DFT results

r2SCAN+U gives NaUI4Br2 (C2, #5) an effective mass of electrons at an angle of 2° to the crystallographic a axis of 5.5 m_e, an electron effective mass me* at 2° from the (001) normal of 29 m_e and an electron effective mass along the b axis of 37 m_e.